We ran r²SCAN on cubic DyMgPd₂ (Fm3̄m) (remark: 4f moments left out) and found that its magnetic moment per atom is 0.00 μB/atom.
We ran r2SCAN+rVV10 on orthorhombic BaAu₂SnTe₄ (I222) and found that its magnetic moment per atom is 0.00 μB/atom.
We ran r2SCAN+rVV10 on rhombohedral SrHfF₆ (R3̄m) and found that its magnetic moment per atom is 0.00 μB/atom.
When orthorhombic CoUO₄ (Imma) is calculated with r2SCAN+U (remark: the magnetic order is undecided), the magnetic moment per atom is 0.50 μB/atom.